With HSE06, we obtain for Co3 Fe4 Ni1 in Im$\bar{3}$m, No. 229 (remark: without LO-TO splitting) a highest optical phonon frequency at Γ of 300 cm-1.